Computed values

r²SCAN gives Pa$_3$Tc$_2$RhSn$_3$ in C2/m a Fermi velocity of 1.89 10⁵ m/s.